r2SCAN predicts that the (10-17) surface of ScTi3Mo2C6 (R-3m) has a surface energy per unit area of 2.40 J m-2.
r2SCAN gives ordered Ta0.5Nb0.5O (#166) a bulk modulus B0 of 270 GPa.